Simulation summary

Task: estimate the r2SCAN+rVV10 result for the (10-10) face of β-Si3N4, initially adsorbate-free, following HF uptake of 4.5 molecules/nm² (1.32 nm² surface cell) (remark: a rebuilt layer, which a real surface needn't reach; from a provisional projection).
Answer: ⟨ICOHP⟩ of intact Si–N back bonds, before modification, surface Si sites taking up 1 added F -9.27 eV and post-modification mean ICOHP of surviving back bonds to N at surface Si bonded to 1 added F -8.35 eV

Task: estimate the r2SCAN+rVV10 result for an AlN(10-10) slab with 3.2 HBr per nm² adsorbed on its originally bare surface (0.93 nm² surface cell) (remark: from a provisional projection).
Answer: ⟨ICOHP⟩ of intact Al–N back bonds, before modification, surface Al sites taking up 1 added Br -6.41 eV and post-modification mean ICOHP of surviving back bonds to N at surface Al bonded to 1 added Br -5.53 eV